Crystal  System  Method  Lattice constant a [Å]  Mean distance from the doped site to its 14 nearest neighbours [Å]  Change in volume per atom [%]
A15 V₃Co  vanadium-site W, 1 in every 24 substituted  r2SCAN  4.628  2.709  0.828